Computed values

Task: estimate the harmonic transition-state theory on rev-vdW-DF2 result for the elementary step Ir(acac)3* → Ir(CH3C(O)CC(CH3)O)(acac)2* + H* on Ir(211) with 1.1 acac nm⁻² preadsorbed (1.82 nm² cell, acac: acetylacetonate) (remark: this method missed its lab check on clean surfaces' barriers; may be too fast, as any rise to the separated fragments isn't counted).
Answer: log10 of the forward rate constant in s⁻¹ (200 °C) 4.8, log10 of the forward rate constant in s⁻¹ (300 °C) 6.3 and log10 of the forward rate constant in s⁻¹ (400 °C) 7.4

Q: What does harmonic transition-state theory on r2SCAN+rVV10//rev-vdW-DF2 give for the reaction Al(acac)(CH3)* → Al(CH3)* + acac* on Ru(10-11) (acac: acetylacetonate) (remark: the same calculation in rev-vdW-DF2 missed its lab check on barriers; the barrier may be too low, as DFT didn't follow the whole path)?
A: The log10 of the forward rate constant in s⁻¹ (200 °C) is 1.7, the log10 of the forward rate constant in s⁻¹ (300 °C) is 3.8, the log10 of the forward rate constant in s⁻¹ (400 °C) is 5.3 and the log10 of the backward rate constant in s⁻¹ (300 °C, per site at unit coverages) is 5.0.